NaSbW2O8 [I-4, no. 82] / MS-B86bl / directionally averaged hole effective mass (harmonic mean): 1.253 m_0
SrAgSn3 [I4mm, no. 107] / vdW-DF / lowest zone-center optical phonon frequency (negative if imaginary): 26.19 cm^-1
Mg2CdSc6In3 [C2/m, no. 12], +1.2% biaxial strain in the (100) plane / DFT (PBEsol) (remark: without LO-TO splitting) / highest-frequency Γ mode without LO–TO splitting: 286 cm^-1
Cu3Sn4 [C2/m, no. 12] / SevenNet-l3i5 (machine-learned potential) (remark: without LO-TO splitting) / highest-frequency Γ mode without LO–TO splitting: 178 cm^-1